Relaxed structures from a DFT study of a Ga vacancy near the interface of pseudomorphic Al0.25Ga0.75N on GaN(0001)

They can include metastable forms and reference structures, such as a clean host or a free molecule. Learned potentials proposed many of the starting structures, and made any amorphous part.

A periodic cell (Al20Ga139N160, charge +2, net moment 1 μB), relaxed in r2SCAN:
319
Lattice="12.7344 0 0 0 11.0283 0 0 0 25.7721" pbc="T T T"
N 0.005 1.834 0.702
N 3.183 1.831 0.668
N 6.366 1.833 0.713
N 9.543 1.833 0.658
N 1.592 4.588 0.705
N 4.776 4.589 0.711
N 7.953 4.588 0.707
N 11.143 4.582 0.701
N 0.001 7.342 0.657
N 6.364 7.349 0.667
N 9.548 7.344 0.702
N 3.183 7.351 0.71
N 1.595 10.102 0.705
N 4.772 10.102 0.715
N 7.955 10.103 0.708
N 11.139 10.103 0.705
Ga 1.599 0.912 1.333
Ga 4.771 0.916 1.335
Ga 7.963 0.913 1.334
Ga 11.138 0.925 1.309
Ga 0.005 3.669 1.336
Ga 3.184 3.663 1.333
Ga 6.367 3.67 1.346
Ga 9.548 3.664 1.325
Ga 1.59 6.428 1.327
Ga 4.78 6.431 1.334
Ga 7.95 6.428 1.326
Ga 11.149 6.424 1.316
Ga 0.005 9.174 1.317
Ga 3.183 9.185 1.349
Ga 6.367 9.179 1.339
Ga 9.547 9.181 1.328
N 1.591 0.903 3.295
N 4.772 0.913 3.291
N 7.958 0.905 3.298
N 11.137 0.934 3.258
N 0.004 3.668 3.287
N 3.181 3.665 3.29
N 6.363 3.668 3.299
N 9.542 3.666 3.281
N 1.59 6.425 3.281
N 4.772 6.429 3.291
N 7.947 6.425 3.281
N 11.142 6.413 3.268
N 3.175 9.187 3.305
N 6.365 9.184 3.301
N 9.544 9.175 3.28
N 12.733 9.173 3.271
Ga 3.179 1.83 3.93
Ga 6.361 1.829 3.929
Ga 9.546 1.833 3.92
Ga 12.731 1.831 3.915
Ga 1.59 4.59 3.927
Ga 4.768 4.59 3.93
Ga 7.953 4.59 3.924
Ga 11.138 4.577 3.913
Ga 3.176 7.346 3.932
Ga 6.359 7.344 3.933
Ga 9.549 7.328 3.898
Ga 12.726 7.332 3.907
Ga 1.574 10.092 3.938
Ga 4.767 10.105 3.935
Ga 7.962 10.094 3.932
Ga 11.139 10.121 3.853
N 9.561 7.317 5.847
N 11.136 10.155 5.777
N 0.002 1.829 5.869
N 3.18 1.824 5.882
N 6.372 1.829 5.889
N 9.544 1.833 5.879
N 1.59 4.591 5.883
N 4.771 4.591 5.884
N 7.957 4.595 5.881
N 11.141 4.556 5.862
N 3.174 7.348 5.88
N 6.362 7.348 5.889
N 12.716 7.324 5.856
N 1.543 10.074 5.919
N 4.769 10.106 5.887
N 7.991 10.079 5.92
Ga 9.632 9.16 6.43
Ga 1.586 0.889 6.509
Ga 4.774 0.913 6.522
Ga 7.966 0.907 6.504
Ga 11.144 0.925 6.492
Ga 0.007 3.66 6.514
Ga 3.18 3.668 6.522
Ga 6.366 3.677 6.515
Ga 9.545 3.668 6.514
Ga 1.583 6.436 6.512
Ga 4.763 6.434 6.529
Ga 7.962 6.436 6.508
Ga 11.141 6.38 6.508
Ga 6.363 9.185 6.512
Ga 12.643 9.168 6.455
Ga 3.161 9.186 6.56
N 10.248 8.938 8.3
N 11.932 8.924 8.291
N 1.603 1.097 8.42
N 4.792 0.932 8.48
N 7.966 0.93 8.472
N 11.141 0.996 8.464
N 0.022 3.664 8.472
N 3.187 3.697 8.477
N 6.372 3.7 8.474
N 9.524 3.66 8.47
N 11.137 6.258 8.456
N 4.771 6.443 8.481
N 1.554 6.472 8.47
N 7.979 6.47 8.469
N 3.257 9.15 8.454
N 6.385 9.191 8.474
Ga 0.012 1.859 9.148
Ga 3.212 1.852 9.131
Ga 6.349 1.885 9.124
Ga 9.536 1.866 9.136
Ga 11.138 4.502 9.133
Ga 1.593 4.617 9.113
Ga 4.772 4.616 9.12
Ga 7.963 4.616 9.116
Ga 9.633 7.252 9.11
Ga 12.641 7.272 9.106
Ga 3.153 7.386 9.124
Ga 6.365 7.35 9.122
Ga 4.706 10.126 9.125
Ga 7.713 10.263 9.226
Ga 11.186 10.339 9.28
N 12.72 7.357 11.047
N 6.378 1.843 11.073
N 9.555 1.846 11.08
N 12.733 1.849 11.087
N 3.197 1.853 11.071
N 1.595 4.609 11.067
N 4.78 4.602 11.071
N 7.966 4.608 11.068
N 11.14 4.585 11.082
N 3.186 7.348 11.075
N 6.371 7.358 11.068
N 9.561 7.356 11.054
N 4.796 10.122 11.074
N 7.965 10.12 11.086
N 11.146 10.155 11.148
N 1.594 10.119 11.285
Ga 4.779 0.929 11.727
Ga 1.604 0.961 11.718
Ga 0.009 3.693 11.721
Ga 3.188 3.692 11.719
Ga 6.37 3.69 11.71
Ga 9.546 3.687 11.734
Ga 1.59 6.446 11.713
Ga 4.777 6.435 11.717
Ga 7.96 6.441 11.716
Ga 11.144 6.423 11.725
Ga 3.214 9.18 11.695
Ga 6.354 9.176 11.74
Ga 9.558 9.18 11.714
Ga 12.723 9.169 11.727
Ga 7.968 0.953 11.751
Ga 11.146 0.97 11.784
N 6.371 3.682 13.65
N 9.55 9.195 13.646
N 4.749 0.944 13.677
N 7.993 0.943 13.687
N 1.625 0.952 13.681
N 11.113 0.954 13.711
N 3.186 3.65 13.672
N 9.549 3.646 13.683
N 0.003 3.685 13.658
N 1.559 6.459 13.668
N 4.81 6.457 13.671
N 7.932 6.459 13.669
N 11.173 6.454 13.672
N 3.194 9.193 13.651
N 6.372 9.161 13.679
N 12.729 9.154 13.682
Al 3.189 1.849 14.286
Ga 6.366 1.849 14.305
Ga 0.009 1.853 14.316
Al 9.549 1.851 14.307
Ga 1.596 4.605 14.298
Ga 4.778 4.602 14.296
Ga 7.958 4.604 14.301
Ga 11.144 4.599 14.303
Al 0.001 7.351 14.289
Ga 3.185 7.355 14.293
Al 6.369 7.354 14.285
Ga 9.552 7.355 14.3
Ga 1.598 10.115 14.288
Ga 4.777 10.118 14.301
Ga 7.962 10.113 14.306
Ga 11.141 10.115 14.305
N 3.186 1.843 16.174
N 9.549 1.844 16.188
N 1.563 4.582 16.249
N 4.808 4.581 16.247
N 0 7.354 16.175
N 3.185 7.391 16.245
N 6.369 7.356 16.173
N 9.552 7.392 16.248
N 1.624 10.095 16.242
N 4.747 10.096 16.249
N 0.003 1.879 16.26
N 6.369 1.878 16.252
N 7.928 4.583 16.25
N 11.174 4.581 16.252
N 7.992 10.095 16.252
N 11.111 10.095 16.252
Al 3.184 9.193 16.848
Ga 1.603 0.925 16.857
Ga 4.77 0.927 16.857
Ga 7.964 0.926 16.863
Ga 11.138 0.927 16.861
Al 0.003 3.683 16.855
Ga 3.185 3.674 16.856
Al 6.367 3.681 16.853
Ga 9.55 3.676 16.862
Ga 1.588 6.441 16.856
Ga 4.782 6.44 16.854
Ga 7.953 6.441 16.858
Ga 11.149 6.441 16.858
Ga 0.003 9.187 16.854
Ga 6.368 9.185 16.857
Al 9.552 9.193 16.855
N 0 3.679 18.743
N 6.367 3.678 18.742
N 3.184 9.192 18.738
N 9.55 9.192 18.743
N 1.626 0.939 18.81
N 4.742 0.939 18.81
N 7.99 0.939 18.814
N 11.11 0.939 18.813
N 3.184 3.64 18.809
N 9.55 3.641 18.814
N 1.559 6.454 18.809
N 4.808 6.454 18.808
N 7.926 6.454 18.81
N 11.175 6.454 18.811
N 0 9.154 18.808
N 6.367 9.154 18.81
Ga 0.001 1.846 19.412
Al 3.184 1.84 19.412
Ga 6.365 1.847 19.414
Al 9.55 1.839 19.413
Ga 1.587 4.594 19.413
Ga 4.78 4.594 19.413
Ga 7.952 4.594 19.414
Ga 11.148 4.594 19.414
Al 0 7.354 19.411
Ga 3.184 7.361 19.411
Al 6.366 7.354 19.412
Ga 9.55 7.36 19.414
Ga 1.598 10.107 19.412
Ga 4.769 10.107 19.412
Ga 7.963 10.107 19.415
Ga 11.137 10.107 19.413
N 3.185 1.837 21.301
N 9.55 1.837 21.302
N 0 7.351 21.3
N 6.366 7.351 21.301
N 0.001 1.874 21.37
N 6.366 1.875 21.372
N 1.56 4.575 21.37
N 4.808 4.576 21.371
N 7.925 4.575 21.372
N 11.175 4.575 21.371
N 3.184 7.389 21.369
N 9.55 7.389 21.371
N 1.625 10.089 21.37
N 4.742 10.09 21.37
N 7.99 10.089 21.372
N 11.11 10.089 21.371
Ga 1.599 0.921 21.967
Ga 4.769 0.921 21.971
Ga 7.964 0.921 21.968
Ga 11.137 0.922 21.968
Al 0.001 3.675 21.968
Ga 3.185 3.667 21.97
Al 6.366 3.675 21.972
Ga 9.55 3.668 21.967
Ga 1.587 6.436 21.968
Ga 4.781 6.435 21.97
Ga 7.951 6.436 21.969
Ga 11.149 6.435 21.967
Ga 0.001 9.182 21.968
Al 3.185 9.189 21.97
Ga 6.366 9.182 21.97
Al 9.55 9.189 21.97
N 1.626 0.935 23.926
N 4.739 0.935 23.932
N 7.989 0.935 23.927
N 11.106 0.937 23.928
N 3.182 3.632 23.929
N 9.546 3.633 23.926
N -0.001 3.673 23.863
N 6.363 3.672 23.867
N 1.557 6.45 23.926
N 4.807 6.45 23.93
N 7.919 6.45 23.928
N 11.175 6.449 23.926
N 6.363 9.147 23.929
N 12.733 9.147 23.927
N 3.183 9.187 23.866
N 9.547 9.187 23.866
Ga 0 1.839 24.519
Al 3.181 1.834 24.536
Ga 6.363 1.838 24.527
Al 9.544 1.835 24.529
Ga 1.587 4.59 24.522
Ga 4.775 4.59 24.527
Ga 7.951 4.59 24.523
Ga 11.143 4.587 24.518
Al 6.362 7.35 24.536
Al 12.732 7.347 24.528
Ga 3.181 7.354 24.526
Ga 9.546 7.351 24.519
Ga 1.594 10.104 24.521
Ga 4.769 10.104 24.529
Ga 7.956 10.104 24.523
Ga 11.136 10.104 24.52

A periodic cell (Al20Ga139N160, charge +3), relaxed in r2SCAN:
319
Lattice="12.7344 0 0 0 11.0283 0 0 0 25.7721" pbc="T T T"
N -0.001 1.841 0.714
N 3.186 1.838 0.667
N 6.365 1.839 0.715
N 9.547 1.838 0.67
N 1.591 4.59 0.716
N 4.776 4.593 0.715
N 7.955 4.593 0.715
N 11.143 4.59 0.716
N 0 7.352 0.685
N 3.185 7.351 0.713
N 6.365 7.352 0.67
N 9.547 7.352 0.715
N 1.592 10.107 0.727
N 4.774 10.109 0.712
N 7.956 10.108 0.714
N 11.141 10.107 0.731
Ga 1.599 0.93 1.317
Ga 4.77 0.92 1.33
Ga 7.959 0.921 1.326
Ga 11.136 0.931 1.319
Ga 0 3.676 1.339
Ga 3.186 3.667 1.329
Ga 6.364 3.674 1.339
Ga 9.546 3.67 1.325
Ga 1.596 6.429 1.32
Ga 4.781 6.433 1.329
Ga 7.947 6.433 1.325
Ga 11.139 6.429 1.317
Ga 0.001 9.184 1.329
Ga 3.192 9.186 1.329
Ga 6.363 9.183 1.328
Ga 9.54 9.186 1.329
N 1.596 0.931 3.285
N 4.771 0.916 3.296
N 7.957 0.918 3.293
N 11.138 0.933 3.292
N 0 3.673 3.304
N 3.186 3.669 3.295
N 6.364 3.675 3.299
N 9.545 3.674 3.293
N 1.6 6.424 3.293
N 4.774 6.433 3.295
N 7.952 6.433 3.292
N 11.133 6.424 3.291
N 0 9.187 3.343
N 3.194 9.184 3.291
N 6.362 9.186 3.295
N 9.536 9.185 3.299
Ga 0.006 1.837 3.92
Ga 3.188 1.838 3.929
Ga 6.362 1.838 3.915
Ga 9.538 1.843 3.914
Ga 1.599 4.582 3.915
Ga 4.775 4.595 3.917
Ga 7.952 4.595 3.912
Ga 11.137 4.582 3.912
Ga 0 7.307 3.862
Ga 9.539 7.345 3.908
Ga 3.191 7.352 3.921
Ga 6.362 7.35 3.92
Ga 1.635 10.134 3.866
Ga 4.777 10.109 3.925
Ga 7.942 10.112 3.913
Ga 11.104 10.13 3.857
N 0.006 1.828 5.891
N 3.176 1.825 5.893
N 6.365 1.837 5.882
N 9.547 1.836 5.884
N 1.592 4.588 5.886
N 4.772 4.594 5.883
N 7.955 4.597 5.879
N 11.144 4.591 5.885
N -0.001 7.329 5.891
N 9.548 7.35 5.884
N 3.179 7.359 5.89
N 6.363 7.351 5.885
N 1.609 10.119 5.871
N 4.761 10.106 5.89
N 7.953 10.108 5.885
N 11.122 10.118 5.888
Ga 0.008 9.194 6.061
Ga 4.776 0.916 6.508
Ga 7.95 0.921 6.501
Ga 11.143 0.94 6.487
Ga 0.004 3.669 6.506
Ga 3.19 3.663 6.505
Ga 6.363 3.675 6.505
Ga 9.54 3.679 6.491
Ga 1.614 6.419 6.488
Ga 4.773 6.43 6.509
Ga 7.946 6.429 6.505
Ga 11.123 6.421 6.486
Ga 6.351 9.188 6.504
Ga 9.528 9.18 6.485
Ga 1.594 0.905 6.563
Ga 3.174 9.193 6.562
N 4.79 0.919 8.473
N 7.963 0.92 8.47
N 11.145 0.942 8.463
N 1.597 0.951 8.493
N 3.202 3.663 8.47
N 6.373 3.677 8.471
N 9.539 3.689 8.459
N 12.731 3.677 8.48
N 1.613 6.419 8.463
N 4.774 6.426 8.474
N 7.962 6.441 8.471
N 11.13 6.44 8.463
N 3.212 9.171 8.493
N 6.359 9.187 8.469
N 9.552 9.179 8.465
Ga 0.031 1.825 9.106
Ga 3.192 1.807 9.091
Ga 6.364 1.844 9.106
Ga 9.512 1.881 9.107
Ga 1.625 4.535 9.104
Ga 11.123 4.549 9.105
Ga 4.783 4.592 9.1
Ga 7.945 4.606 9.107
Ga 9.53 7.343 9.125
Ga 3.199 7.372 9.103
Ga 6.359 7.352 9.1
Ga 4.752 10.119 9.092
Ga 7.899 10.122 9.103
Ga 0.014 7.003 9.2
Ga 10.85 10.293 9.203
N 1.464 10.039 9.553
N 1.63 10.134 10.739
N 3.206 1.844 11.056
N 6.375 1.837 11.064
N 9.559 1.838 11.056
N 12.729 1.84 11.066
N 1.598 4.598 11.062
N 4.784 4.595 11.061
N 7.965 4.598 11.062
N 11.137 4.596 11.058
N 0.005 7.337 11.055
N 3.185 7.339 11.065
N 6.37 7.358 11.057
N 9.552 7.352 11.07
N 4.795 10.126 11.06
N 7.964 10.119 11.057
N 11.138 10.123 11.061
Ga 4.796 0.93 11.725
Ga 7.96 0.929 11.721
Ga 11.139 0.962 11.749
Ga 1.609 1.114 11.749
Ga 3.208 3.695 11.718
Ga 6.376 3.674 11.705
Ga 9.539 3.676 11.723
Ga 12.73 3.703 11.71
Ga 1.628 6.414 11.747
Ga 4.806 6.413 11.716
Ga 7.946 6.426 11.72
Ga 11.098 6.402 11.744
Ga 3.36 9.102 11.735
Ga 12.579 9.098 11.747
Ga 6.39 9.185 11.716
Ga 9.502 9.172 11.732
N 1.626 0.93 13.646
N 0.002 3.676 13.641
N 6.37 3.679 13.642
N 0.007 9.157 13.632
N 3.177 9.197 13.619
N 9.555 9.192 13.649
N 4.751 0.94 13.668
N 7.995 0.938 13.666
N 11.113 0.938 13.675
N 3.185 3.64 13.663
N 9.554 3.642 13.667
N 1.562 6.45 13.672
N 4.807 6.455 13.663
N 7.931 6.454 13.666
N 11.177 6.454 13.67
N 6.369 9.157 13.663
Al 3.203 1.844 14.291
Ga 6.375 1.846 14.304
Al 9.544 1.845 14.294
Ga 12.727 1.847 14.314
Ga 1.596 4.586 14.31
Ga 4.783 4.595 14.303
Ga 7.958 4.597 14.304
Ga 11.142 4.589 14.311
Al 0.005 7.337 14.296
Ga 3.19 7.343 14.309
Al 6.37 7.354 14.288
Ga 9.545 7.35 14.313
Ga 1.6 10.113 14.295
Ga 4.79 10.122 14.306
Ga 7.956 10.117 14.309
Ga 11.129 10.121 14.315
N 3.182 1.838 16.166
N 9.554 1.839 16.172
N 0.004 1.874 16.243
N 6.369 1.875 16.244
N 1.562 4.579 16.245
N 4.807 4.579 16.243
N 7.93 4.579 16.244
N 11.177 4.579 16.247
N 0.002 7.358 16.166
N 3.184 7.392 16.24
N 6.369 7.354 16.168
N 9.553 7.389 16.247
N 1.623 10.092 16.224
N 4.743 10.091 16.239
N 7.992 10.093 16.246
N 11.117 10.091 16.242
Ga 1.602 0.924 16.867
Ga 4.772 0.925 16.864
Ga 7.966 0.925 16.868
Ga 11.136 0.926 16.87
Al 0.002 3.679 16.863
Ga 3.186 3.67 16.866
Al 6.369 3.678 16.858
Ga 9.55 3.671 16.868
Ga 1.587 6.438 16.867
Ga 4.786 6.438 16.865
Ga 7.952 6.437 16.867
Ga 11.149 6.438 16.869
Ga 0.003 9.184 16.87
Al 3.185 9.192 16.858
Ga 6.369 9.181 16.865
Al 9.55 9.19 16.862
N 0.001 3.676 18.742
N 6.368 3.677 18.739
N 3.182 9.192 18.737
N 9.553 9.191 18.741
N 1.625 0.936 18.807
N 4.742 0.938 18.806
N 7.993 0.939 18.81
N 11.111 0.938 18.81
N 3.184 3.638 18.808
N 9.552 3.639 18.811
N 1.559 6.454 18.808
N 4.808 6.454 18.807
N 7.927 6.454 18.81
N 11.178 6.454 18.81
N 0.002 9.154 18.808
N 6.367 9.154 18.808
Ga 0.001 1.845 19.426
Al 3.185 1.838 19.42
Ga 6.368 1.847 19.422
Al 9.551 1.839 19.422
Ga 1.587 4.592 19.424
Ga 4.782 4.592 19.422
Ga 7.953 4.592 19.424
Ga 11.149 4.592 19.425
Al 0.001 7.353 19.423
Ga 3.184 7.361 19.424
Al 6.368 7.353 19.42
Ga 9.551 7.36 19.425
Ga 1.599 10.106 19.427
Ga 4.769 10.107 19.423
Ga 7.966 10.107 19.424
Ga 11.137 10.106 19.427
N 3.183 1.838 21.303
N 9.552 1.838 21.305
N 0 7.353 21.306
N 6.367 7.352 21.303
N 0.001 1.875 21.375
N 6.367 1.876 21.372
N 1.559 4.577 21.373
N 4.808 4.576 21.372
N 7.926 4.576 21.373
N 11.176 4.577 21.375
N 3.183 7.391 21.374
N 9.552 7.39 21.376
N 1.624 10.09 21.376
N 4.742 10.09 21.372
N 7.992 10.09 21.374
N 11.111 10.09 21.376
Ga 1.599 0.923 21.981
Ga 4.769 0.923 21.977
Ga 7.965 0.923 21.978
Ga 11.136 0.922 21.981
Al 0 3.676 21.979
Ga 3.184 3.669 21.977
Al 6.367 3.676 21.978
Ga 9.55 3.669 21.979
Ga 1.585 6.437 21.981
Ga 4.782 6.437 21.977
Ga 7.952 6.437 21.978
Ga 11.15 6.437 21.981
Ga 0 9.182 21.983
Al 3.184 9.19 21.981
Ga 6.367 9.182 21.977
Al 9.551 9.191 21.982
N 1.626 0.937 23.937
N 4.741 0.939 23.931
N 7.992 0.939 23.933
N 11.107 0.937 23.938
N 3.183 3.636 23.933
N 9.55 3.636 23.934
N 0 3.676 23.871
N 6.366 3.676 23.87
N 1.556 6.452 23.938
N 4.81 6.452 23.932
N 7.923 6.452 23.934
N 11.178 6.453 23.939
N -0.001 9.149 23.942
N 6.366 9.149 23.932
N 3.182 9.19 23.874
N 9.551 9.191 23.875
Ga 0 1.843 24.527
Al 3.186 1.838 24.538
Ga 6.366 1.842 24.529
Al 9.548 1.838 24.538
Ga 1.589 4.59 24.529
Ga 4.779 4.593 24.529
Ga 7.953 4.592 24.529
Ga 11.145 4.59 24.528
Al 0 7.351 24.544
Ga 3.185 7.354 24.527
Al 6.366 7.352 24.539
Ga 9.548 7.355 24.527
Ga 1.595 10.106 24.533
Ga 4.773 10.108 24.527
Ga 7.959 10.108 24.528
Ga 11.138 10.106 24.534

A periodic cell (Al20Ga139N160, charge +3), relaxed in r2SCAN:
319
Lattice="12.7344 0 0 0 11.0283 0 0 0 25.7721" pbc="T T T"
N 0 1.84 0.711
N 3.184 1.838 0.665
N 6.368 1.841 0.712
N 9.55 1.839 0.668
N 1.591 4.593 0.712
N 4.777 4.594 0.713
N 7.958 4.595 0.714
N 11.145 4.594 0.714
N 0 7.352 0.667
N 3.185 7.353 0.711
N 6.368 7.352 0.668
N 9.552 7.354 0.714
N 1.594 10.108 0.709
N 4.775 10.108 0.71
N 7.961 10.109 0.713
N 11.141 10.108 0.711
Ga 1.598 0.921 1.326
Ga 4.772 0.922 1.327
Ga 7.965 0.923 1.332
Ga 11.137 0.923 1.328
Ga 0.001 3.676 1.342
Ga 3.185 3.669 1.33
Ga 6.368 3.676 1.344
Ga 9.552 3.671 1.333
Ga 1.588 6.435 1.328
Ga 4.782 6.436 1.331
Ga 7.955 6.437 1.333
Ga 11.149 6.437 1.331
Ga 0.002 9.185 1.327
Ga 3.185 9.19 1.338
Ga 6.368 9.184 1.331
Ga 9.552 9.191 1.343
N 1.596 0.917 3.288
N 4.777 0.919 3.286
N 7.963 0.918 3.292
N 11.141 0.919 3.287
N 0.003 3.674 3.3
N 3.186 3.671 3.291
N 6.369 3.675 3.3
N 9.553 3.674 3.293
N 1.592 6.429 3.288
N 4.78 6.431 3.292
N 7.959 6.434 3.294
N 11.147 6.432 3.294
N 0.003 9.186 3.289
N 3.187 9.187 3.295
N 6.371 9.185 3.292
N 9.553 9.188 3.3
Ga -0.001 1.833 3.92
Ga 3.186 1.834 3.922
Ga 6.368 1.836 3.926
Ga 9.551 1.838 3.93
Ga 1.594 4.592 3.927
Ga 4.775 4.593 3.927
Ga 7.96 4.595 3.928
Ga 11.143 4.594 3.928
Ga 3.183 7.348 3.921
Ga 9.552 7.35 3.928
Ga 0.003 7.35 3.924
Ga 6.367 7.351 3.932
Ga 1.594 10.107 3.916
Ga 4.778 10.11 3.919
Ga 7.959 10.109 3.927
Ga 11.145 10.11 3.92
N 0.001 1.831 5.875
N 3.193 1.831 5.876
N 6.374 1.838 5.883
N 9.556 1.838 5.886
N 1.597 4.587 5.886
N 4.778 4.591 5.886
N 7.965 4.595 5.885
N 11.15 4.592 5.887
N 0.01 7.347 5.88
N 3.185 7.344 5.875
N 6.37 7.35 5.889
N 9.559 7.35 5.887
N 1.6 10.104 5.88
N 4.784 10.111 5.874
N 7.965 10.108 5.886
N 11.149 10.112 5.876
Ga 1.597 0.909 6.528
Ga 4.785 0.916 6.52
Ga 7.965 0.919 6.523
Ga 11.146 0.918 6.522
Ga 0.006 3.666 6.523
Ga 3.188 3.666 6.523
Ga 6.374 3.675 6.523
Ga 9.556 3.677 6.523
Ga 1.599 6.425 6.521
Ga 4.777 6.431 6.522
Ga 7.965 6.433 6.523
Ga 11.152 6.433 6.523
Ga 0.012 9.192 6.528
Ga 3.19 9.187 6.528
Ga 6.371 9.189 6.521
Ga 9.561 9.19 6.52
N 1.592 1.085 8.419
N 3.347 9.096 8.423
N 12.577 9.101 8.422
N 4.787 0.92 8.476
N 7.962 0.923 8.476
N 11.135 0.922 8.477
N 3.192 3.677 8.477
N 6.373 3.678 8.478
N 9.549 3.678 8.476
N 12.729 3.674 8.479
N 1.592 6.418 8.477
N 4.78 6.422 8.476
N 7.961 6.434 8.477
N 11.139 6.419 8.477
N 6.385 9.19 8.475
N 9.543 9.189 8.477
Ga 3.192 1.816 9.13
Ga 6.372 1.84 9.124
Ga 9.547 1.842 9.123
Ga 12.726 1.814 9.133
Ga 1.592 4.58 9.122
Ga 4.78 4.584 9.13
Ga 7.96 4.597 9.124
Ga 11.135 4.585 9.132
Ga 0.014 7.346 9.132
Ga 3.167 7.345 9.133
Ga 6.365 7.352 9.12
Ga 9.551 7.351 9.124
Ga 4.771 10.123 9.132
Ga 7.958 10.126 9.132
Ga 11.151 10.128 9.137
N 3.19 1.839 11.072
N 6.369 1.834 11.073
N 9.55 1.838 11.07
N 12.728 1.837 11.078
N 1.593 4.591 11.073
N 4.777 4.591 11.074
N 7.961 4.595 11.073
N 11.137 4.592 11.075
N 3.185 7.336 11.077
N 9.55 7.349 11.072
N 12.732 7.34 11.073
N 6.367 7.351 11.066
N 4.787 10.111 11.077
N 7.957 10.113 11.075
N 11.136 10.112 11.079
N 1.59 10.104 11.277
Ga 1.593 0.929 11.702
Ga 4.779 0.92 11.723
Ga 7.961 0.921 11.724
Ga 11.137 0.92 11.726
Ga 3.185 3.676 11.721
Ga 6.371 3.674 11.711
Ga 9.548 3.672 11.723
Ga 12.732 3.677 11.711
Ga 1.59 6.426 11.722
Ga 4.783 6.428 11.72
Ga 7.957 6.432 11.719
Ga 11.138 6.428 11.721
Ga 3.197 9.179 11.682
Ga 6.373 9.185 11.72
Ga 9.546 9.187 11.711
Ga 12.721 9.178 11.702
N 1.618 0.945 13.682
N 4.745 0.937 13.675
N 7.987 0.937 13.675
N 11.107 0.937 13.678
N 3.183 3.642 13.673
N 9.546 3.64 13.675
N 6.366 3.676 13.651
N 12.729 3.677 13.652
N 1.558 6.447 13.674
N 4.805 6.449 13.672
N 11.167 6.448 13.673
N 7.925 6.45 13.672
N 3.186 9.186 13.656
N 6.366 9.154 13.673
N 9.545 9.189 13.651
N 12.722 9.15 13.683
Al 3.187 1.843 14.28
Ga 6.368 1.84 14.297
Al 9.544 1.84 14.285
Ga 12.725 1.842 14.296
Ga 1.588 4.59 14.296
Ga 4.776 4.594 14.295
Ga 7.956 4.596 14.296
Ga 11.136 4.594 14.296
Ga 3.182 7.342 14.291
Al 12.727 7.342 14.28
Al 6.366 7.351 14.281
Ga 9.545 7.351 14.296
Ga 1.586 10.109 14.281
Ga 4.78 10.112 14.292
Ga 7.956 10.11 14.296
Ga 11.131 10.11 14.295
N 3.179 1.839 16.172
N 9.546 1.839 16.175
N 6.363 1.874 16.248
N 12.731 1.874 16.248
N 1.557 4.578 16.247
N 4.802 4.578 16.247
N 7.924 4.578 16.248
N 11.168 4.578 16.248
N 3.179 7.388 16.244
N 6.363 7.353 16.172
N 9.546 7.388 16.247
N 12.729 7.353 16.172
N 1.617 10.092 16.24
N 4.74 10.092 16.245
N 7.985 10.092 16.248
N 11.108 10.092 16.248
Al 6.363 3.677 16.849
Al 12.729 3.679 16.849
Al 3.179 9.191 16.844
Al 9.544 9.189 16.849
Ga 1.593 0.923 16.852
Ga 4.766 0.924 16.852
Ga 7.96 0.923 16.855
Ga 11.13 0.924 16.854
Ga 3.179 3.672 16.853
Ga 9.545 3.67 16.854
Ga 1.581 6.437 16.851
Ga 4.78 6.436 16.852
Ga 7.948 6.436 16.854
Ga 11.141 6.437 16.853
Ga 6.364 9.182 16.852
Ga 12.73 9.184 16.852
N 6.361 3.678 18.741
N 12.729 3.677 18.74
N 3.178 9.192 18.736
N 9.546 9.192 18.74
N 1.619 0.939 18.807
N 4.737 0.939 18.807
N 7.986 0.94 18.809
N 11.105 0.939 18.809
N 3.178 3.64 18.808
N 9.545 3.641 18.81
N 1.554 6.454 18.807
N 4.801 6.454 18.807
N 7.921 6.454 18.809
N 11.17 6.454 18.808
N 6.361 9.155 18.807
N 12.729 9.155 18.807
Al 3.178 1.84 19.409
Ga 6.362 1.847 19.411
Al 9.544 1.841 19.411
Ga 12.729 1.846 19.412
Ga 1.581 4.593 19.41
Ga 4.775 4.594 19.411
Ga 7.948 4.594 19.412
Ga 11.142 4.594 19.412
Ga 3.178 7.361 19.411
Al 6.361 7.354 19.41
Ga 9.545 7.36 19.412
Al 12.728 7.354 19.409
Ga 1.592 10.108 19.411
Ga 4.764 10.108 19.411
Ga 7.959 10.109 19.412
Ga 11.131 10.108 19.412
N 3.179 1.84 21.3
N 9.547 1.84 21.302
N 6.362 7.354 21.301
N 12.73 7.354 21.301
N 6.362 1.878 21.37
N 12.73 1.878 21.37
N 1.555 4.579 21.369
N 4.803 4.579 21.37
N 7.922 4.578 21.372
N 11.17 4.579 21.371
N 3.179 7.392 21.369
N 9.546 7.392 21.371
N 1.62 10.093 21.37
N 4.738 10.092 21.369
N 7.986 10.093 21.37
N 11.106 10.092 21.371
Ga 1.593 0.925 21.969
Ga 4.764 0.925 21.969
Ga 7.96 0.924 21.969
Ga 11.132 0.925 21.97
Ga 3.179 3.671 21.968
Al 6.362 3.679 21.971
Ga 9.546 3.672 21.97
Al 12.729 3.679 21.97
Ga 1.581 6.439 21.969
Ga 4.777 6.439 21.969
Ga 7.948 6.439 21.969
Ga 11.143 6.439 21.97
Al 3.179 9.192 21.97
Ga 6.362 9.185 21.969
Al 9.545 9.193 21.971
Ga 12.73 9.185 21.969
N 1.622 0.941 23.929
N 4.737 0.941 23.929
N 7.989 0.94 23.93
N 11.104 0.941 23.93
N 3.18 3.639 23.929
N 9.547 3.639 23.931
N 6.363 3.678 23.868
N 12.73 3.678 23.868
N 1.554 6.454 23.93
N 4.806 6.454 23.93
N 7.921 6.455 23.931
N 11.172 6.455 23.931
N 3.18 9.191 23.867
N 6.364 9.152 23.93
N 9.546 9.192 23.868
N 12.73 9.152 23.93
Al 3.179 1.84 24.534
Ga 6.362 1.844 24.525
Al 9.546 1.84 24.535
Ga 12.73 1.844 24.524
Ga 1.584 4.595 24.524
Ga 4.774 4.595 24.526
Ga 7.95 4.596 24.527
Ga 11.141 4.595 24.526
Ga 3.179 7.358 24.525
Al 6.362 7.354 24.535
Ga 9.546 7.358 24.526
Al 12.73 7.354 24.535
Ga 1.591 10.109 24.523
Ga 4.768 10.109 24.524
Ga 7.957 10.109 24.526
Ga 11.134 10.109 24.525
